At the DFT-PBEsol level, cubic tungstia (under 5 GPa pressure) (remark: doubtful) shows a m_e* of 0.23 m₀. Experiment gives WO3 (P21/c) at ambient pressure an electron mass of 0.9 m_e (298 K, approximate value).
At the RPA@r²SCAN level, Al1 Cd1 P1 Te1 [No. 160] shows a ΔH_f of -0.50 eV/atom.